{"compound": "NH₂/H-terminated Si(100)-(2×1) (one of each per dimer, all NH₂ on the same side of the dimer row)", "system": "band of the antisymmetric N-H stretch of NH2 bonded to Hf and Si (one mode per cell) at the reacting site after the step N-H* + HfCl4 → N-HfCl3* + HCl, in-plane cell area of 1.2 nm²", "method": "rev-vdW-DF2", "remark": "not checked against measurements; the product may have lower forms", "infrared intensity I_⊥ (per cell, field perpendicular to the surface plane) [km/mol]": 0.4}
{"compound": "AlN (wurtzite), Gd content 16.7% of cation sites", "system": "(0001) film, equibiaxial strain 0%, one SQS realization, cell contents Al₄₀Gd₈N₄₈", "method": "r²SCAN+rVV10", "remark": "not checked against measurements", "piezoelectrically stiffened longitudinal sound velocity along the c axis [km/s]": 8.50}
{"compound": "gas-phase reaction GaMe2(CF3) → GaMe2 + CF3", "method": "a collision-limit estimate on ωB97M(2)//PBE0-D3(BJ)", "remark": "not checked against measurements", "log₁₀ of the upper-bound high-pressure-limit rate coefficient in s⁻¹ at 200 °C": -17.9, "log₁₀ of the upper-bound high-pressure-limit rate coefficient in s⁻¹ at 300 °C": -11.7, "log₁₀ of the upper-bound high-pressure-limit rate coefficient in s⁻¹ at 400 °C": -7.3}
{"compound": "ClF3 adsorbed on bare Si0.5Ge0.5(100), with buckled dimers (p(2×2))", "system": "coverage 0.82 per nm², reacted: split into Cl (on Ge) and 3 × F (on Si), 3 Cl-F bonds opened", "method": "r²SCAN+rVV10", "remark": "one random arrangement of the alloy", "shortest adsorbate–surface Cl–Ge distance [Å]": 2.17, "shortest adsorbate–surface F–Si distance [Å]": 1.60}
{"compound": "PtAl", "space_group": "P2₁3, no. 198", "system": "Pt antisite on the Al site", "method": "RPBE + dilute-defect thermodynamics", "remark": "not checked against measurements", "Arrhenius formation energy at 300 °C at exact stoichiometry [eV]": 1.40, "apparent defect formation energy at 300 °C, 0.2 at.% excess Al [eV]": 3.57, "apparent defect formation energy at 300 °C, 0.2 at.% excess Pt [eV]": 0.00}
{"compound": "gas-phase dissociation AlH2(tBu) → AlH(tBu) + H", "method": "CCSD(T)//ωB97X-D3(BJ)", "remark": "not checked against measurements", "bond dissociation energy at 0 K [eV]": 3.57}
{"compound": "2H-WSe₂", "space_group": "P6₃/mmc, no. 194", "system": "interstitial Mg atom", "method": "r²SCAN+rVV10", "shortest Mg–Se separation, defect charge +2 [Å]": 2.59, "shortest Mg–Se separation, defect charge +1 [Å]": 2.59, "shortest Mg–Se separation, defect charge 0 [Å]": 2.58}
{"compound": "tetragonal (P42/nmc) Hf0.5Zr0.5O2 with Nd on 12.5% of the cation sites and compensating vacancies on 3.12% of the O sites", "system": "stress-free, one quasi-random Hf14Zr14Nd4O62 cell", "method": "HSE06", "remark": "not checked against measurements; 4f levels left out", "calculated band-gap energy (counting any defect levels) [eV]": 5.60}
{"compound": "the gas-phase reaction SrCp2 + H2O → SrCp(OH) + CpH", "method": "ωB97M(2)//PBE0-D3(BJ)", "remark": "not checked against measurements", "heat of reaction at 298 K (ΔH, negative if exothermic) [kJ/mol]": 68.7}
{"compound": "rock salt AlN with Si on 6.25% of the cation sites and compensating vacancies on 2.08% of the cation sites", "system": "stress-free, one quasi-random Al44Si3N48 cell", "method": "HSE06 on r²SCAN+rVV10 geometries", "remark": "the same calculation in r2SCAN+rVV10 missed its lab check", "ΔE relative to wurtzite [meV per formula unit]": 290.6}
{"compound": "CoSi2", "space_group": "Fm-3m", "system": "Sn migration by the vacancy mechanism, on Si's site, paired with a vacancy of Si", "method": "RPBE on r²SCAN geometries", "remark": "not checked against measurements; a structure wasn't relaxed in its final electronic state; the host rearranges differently round the pair and the lone vacancy", "solute–vacancy binding energy (positive = attractive) [eV]": 0.22}
{"compound": "bare Mo(110)", "system": "MoCl5 adsorbed on a full inhibitor layer of acetylacetone (enol) (bound by Hacac → C5H7O2* + ½ H2; 3.3 per nm²), less one molecule per cell,, 1.54 nm² cell", "method": "optB88-vdW//r²SCAN+rVV10", "remark": "not checked against measurements", "molecular adsorption energy, E(surface + molecule) − E(surface) − E(molecule) [eV]": -3.13}
{"compound": "CaGaN", "space_group": "P4/nmm", "system": "r2SCAN structure", "method": "r2SCAN", "specific Sharvin conductance, (001) plane [×10¹⁵ S/m²]": 0.131, "specific Sharvin conductance, (100) plane [×10¹⁵ S/m²]": 0.351, "specific Sharvin conductance, (110) plane [×10¹⁵ S/m²]": 0.363, "specific Sharvin conductance, (101) plane [×10¹⁵ S/m²]": 0.320, "specific Sharvin conductance, (111) plane [×10¹⁵ S/m²]": 0.347}
{"compound": "W (110), bare", "system": "reaction AlMe3 → AlMe2* + Me* (AlMe3 = trimethylaluminium) at a full inhibitor layer of bis(dimethylamino)dimethylsilane (bound by SiMe2(NMe2)2 → SiC4H12N* + C2H6N*; 1.3 per nm²), A = 1.48 nm² per cell", "method": "r²SCAN+rVV10", "remark": "not checked against measurements", "reaction energy to the adsorbed products, relative to the separated reactants [eV]": -0.76}
{"compound": "Gd,Ce-codoped t-Hf₀.₅Zr₀.₅O₂ (P42/nmc) with 12.5% Gd and 6.25% Ce on the cation sublattice and 3.12% of O sites vacant for charge compensation", "system": "cell and ions relaxed to zero stress, single Hf₁₃Zr₁₃Gd₄Ce₂O₆₂ SQS cell", "method": "r2SCAN", "remark": "not checked against measurements; the tetragonal cell is distorted, and is tetragonal only on average; nearer to cubic than to tetragonal", "mean optical dielectric constant": 4.94}
{"compound": "β-Si3N4(10-10) with 4.5 NH2 and 4.5 NH per nm²", "system": "etch step (*N)3Si(NH2) + HF(g) + NH3(g) → (*N)3SiF + NH3(g) + NH3(g) (HF replacing NH2, with NH3 as the proton's relay), 1.32 nm² cell", "method": "r²SCAN+rVV10", "remark": "not checked against measurements", "energy of co-adsorption of both molecules prior to reaction (exothermic negative) [eV]": -1.44, "energy of the separated products relative to the separated reactants [eV]": -1.00, "ΔE on going from isolated reactants to isolated products at the preferred site among those tested [eV]": -1.14, "relative energy of the adsorbed product state (separated reactants = 0) [eV]": -1.75, "product desorption energy (total for both gas molecules) [eV]": 0.74}